DFT results

Within Boltzmann equation in the hybrid HSE06, with Cu's mass set to 16, sulvanite-type copper tantalum sulfide (temperature: 300, mass of: Cu, mass: 16.0) is found to have a relative coherence contribution to the lattice thermal conductivity at 300 K (BTE, HSE06, mass of one element modified) of 1.68 %, a Γ_4ph/Γ_total of heat-carrying modes (300 K, BTE, HSE06, modified mass for one element) of 9.9 %, a median mean free path for heat conduction at 300 K from the phonon Boltzmann equation with HSE06 and a modified mass for one element of 104.7 nm, a HSE06 phonon BTE thermal conductivity in the a direction at 300 K with a modified mass for one atomic species of 7.88 W/(m K), a HSE06 phonon thermal conductivity in the b direction at 300 K from Boltzmann transport theory with one element's mass artificially altered of 7.88 W/(m K) and a lattice thermal conductivity along the c axis at 300 K (BTE, HSE06) with the atomic mass of one element altered of 7.88 W/(m K).
cubic spinel Zn2GeO4 (Fd-3m) was studied in DFT (r2SCAN), where its ΔEf equals -1.7 eV atom⁻¹.